crystal; symmetry; case; method; result
FeMnGe₂; P2₁; (100) facet, 4.6 Å slab; PBE; net spin moment 1.1 μB per atom
GaAl₂In₃N₆; P31m; neutral gallium-on-aluminum antisite (GaAl), 36-atom cell, chemical potentials of the pure elements; PBEsol; defect formation enthalpy ΔH_f 1.6 eV